Crystal & System & Method & Remark & Bond length averaged over the stretching bonds [Å] & Longitudinal Cartesian force constant between the bonded atoms [eV/Å²] \\
\hline
low-cristobalite SiO2(101) (single-silanol coverage: 4.9 nm⁻²) & band of the antisymmetric O-C stretch of CH bonded to two O (mixed with the bend of CH bonded to two O; one mode per cell) at the reacting site after the step O-Ru(C5H5)* + HCOOH → O-Ru(O2CH)* + CpH (earlier: RuCp2 binds at O-H and loses Cp as CpH), 1.6 nm² cell & r2SCAN+rVV10 & the product may have lower forms & 1.266 & 44.9 \\